Simulation summary

Task: estimate the HSE03 result for the (010) facet of Nb11Mo (Cmmm, No. 65) (20.8 Å film) (remark: doubtful: it includes the strain energy of another functional's geometry).
Answer: surface energy 2.3 J/m²

Q: What does PBEsol give for a neutral oxygen vacancy (V_O) (next to 1 Bi and 1 Ta) in K4Ta3BiO12 (Im-3m, No. 229) (40-atom cell, from the pure elements)?
A: The formation energy is 1.7 eV.

Q: What does HSE06 give for neutral selenium on the sodium site (Se_Na) in Na2BaSiSe4 (I-42m, No. 121) (32-atom cell, from the pure elements) (remark: doubtful: it includes the strain energy of another functional's geometry)?
A: The formation energy is 4.0 eV.

Task: estimate the r2SCAN result for Sc8As2SeS5 (Immm, No. 71).
Answer: mean nearest-neighbour (NN) distance of sulfur for a coordination number of 6 2.660 Å

Q: What does PBEsol give for an indium-for-gallium substitution (In_Ga) (4-fold site) in SrFeGa4 (Pmma, No. 51) (1 in 16)?
A: The near-Fermi-level density of states (DOS, window half-width ≈ 0.4 eV) is 0.632 states/eV per atom, the spin polarisation near the Fermi level is -19.78 %, the M_tot per cell is 2.166 μB and the largest local spin magnetic moment μ_spin is 0.987 μB.

Task: estimate the SOGGA result for Sc6Ir3RhCu2 (Cm, No. 8).
Answer: near-Fermi-level density of states (DOS, window half-width ≈ 0.4 eV) 0.552 states/eV per atom

Task: estimate the HSE06 result for the (11-20) surface of BaZnAl2 (R-3m) (6.5 Å film).
Answer: electron work function 3.1 eV

Task: estimate the HSE06 result for the (110) facet of La2InGa (Fm-3m, No. 225) (10.8 Å film).
Answer: calculated bandgap energy 0.0 eV

Task: estimate the PBEsol result for a manganese-for-niobium substitution (Mn_Nb) in Zr2Nb3Fe (R-3m, No. 166) (1 in 12).
Answer: near-Fermi-level density of states (DOS, window half-width ≈ 0.4 eV) 0.950 states/eV per atom and spin polarisation near the Fermi level 0.92 %

Task: estimate the PET-OMAD-S (machine-learned potential) result for Sc3RhGa2 (P4/mmm, No. 123) (remark: without LO-TO splitting).
Answer: highest Γ-point phonon frequency 274 cm-1

Task: estimate the PBEsol+DMFT result for MgLa2VO6 (R-3, No. 148).
Answer: largest persistent d-electron local moment in the paramagnet 0.968 μB and max. d-shell μ_inst 1.519 μB

Q: What does HSE06 give for the (100) facet of Ta3W3Mo2 (Immm, No. 71) (8.0 Å film)?
A: The near-Fermi-level density of states (DOS, window half-width ≈ 0.2 eV) is 0.718 states/eV per atom.

Task: estimate the HSE06 result for the (110) facet of Pt3Sb2 (Ibam, No. 72) (11.1 Å film).
Answer: electron work function 4.6 eV

Q: What does HSE06 give for neutral iron on the rhodium site (Fe_Rh) in Ca3RhFeO6 (R-3c, No. 167) (44-atom cell)?
A: The average outward breathing displacement of the defect's nearest neighbours is -0.016 Å and the greatest distance moved by any host atom is 0.045 Å.

Task: estimate the HSE06 result for the (101) facet of InGa2Sn (P4/nmm, No. 129) (12.3 Å film) (remark: doubtful).
Answer: near-Fermi-level density of states (DOS, window half-width ≈ 0.2 eV) 0.384 states/eV per atom

Q: What does HSE06 give for the (010) surface of Na3HoCl6 (P21/c) (3.6 Å film)?
A: The magnetization M is 0.4 Bohr magnetons per atom.